DFT results

| Compound | Symmetry | Method | Calculated band gap E_g [eV] |
|---|---|---|---|
| SnLa3O2 | No. 139 | hybrid DFT (HSE06) | 0.00 |